DFT results

compound	symmetry	case	functional	vacuum work function [eV]
Ti3Ta intermetallic	#44	(100)-oriented surface, 8.4 Å film	PBEsol	3.54